crystal; space group; case; functional; remark; result
ordered YAs₀.₇₅P₀.₂₅; Pm3̄m, #221; -; TM; -; enthalpy of formation -1.6 eV atom⁻¹
Na2ThSb2; P-3m1; -; MACE-MPA-0 (machine-learned potential); -; enthalpy of formation -0.6 eV atom⁻¹
TiSnSe; P4/nmm, #129; -; PBEsol; -; compression modulus 99 GPa
Zr₄FeN₂; Cmcm, #63; magnetic ordering: ferromagnetic; PBEsol; -; magnetic moment 0.0 μB per atom
BeFeSi; I4mm; on the lattice of BeOsSi; PBEsol; doubtful: the gap is so narrow that the bands may be crossed or inverted; calculated energy band gap 0.1 eV
Ti₄RuAu; P4/mmm, #123; -; PBEsol; -; average DOS within approximately ±0.2 eV of the Fermi level 0.638 states/eV per atom
SrMoSe4; I41/amd; -; r2SCAN; -; directional harmonic mean hole mass ⟨1/mh*⟩⁻¹ 1.529 m_e
ZnGaAlS4; I-4; +2.4% biaxial strain in the (001) plane, other dimensions held; r2SCAN+rVV10; -; directional harmonic mean hole mass ⟨1/mh*⟩⁻¹ 0.679 m_e
Ce₂PtRh₅B₂; I4/mmm, #139; -; MACE-MPA-0 (machine-learned potential); -; average volume per atom 15 Å³ per atom
ordered AlSb₀.₅P₀.₅; I4̄2d, #122; -; TASK; -; "absorption edge at α = 10 μm⁻¹ 3.424 eV; R at 589 nm 23.71 %; optical constant n at 589 nm 2.898; 589 nm extinction coefficient 0.028; optical constant n at 193 nm 1.727; 193 nm extinction coefficient 2.824"
HfTaNb4B8; C2/m; +2.25% biaxial strain in the (001) plane; rMS-RPBEl; -; average DOS within approximately ±0.4 eV of the Fermi level 0.262 states/eV per atom
ordered VSe₁.₇₅S₀.₂₅; P3m1, #156; spins antiparallel between neighbouring (0001) planes; rVV10; -; "average DOS within approximately ±0.4 eV of the Fermi level 0.619 states/eV per atom; largest local magnetic moment (spin contribution) 1.058 μB; total energy referenced to the ferromagnetically initialised calculation 2.67 meV per V atom"
Y4SeTe2; R-3m; -; LDA; -; average volume per atom 27 Å³ per atom
C₂As₂F₁₂N₂Te₄; P2₁/c, #14; at a pressure of 2 GPa; HSE06+D3; -; "largest N–ligand distance in the first coordination shell 1.153 angstrom; relative volume change -10.44 %"
CTi2; P-3m1; -; AM05; -; "average DOS within approximately ±0.2 eV of the Fermi level 0.760 states/eV per atom; mean Fermi speed 2.452 10⁵ m/s"
Sc2GaAlN4; I-4; -3% uniaxial strain along [110]; PBEsol; -; static k value 12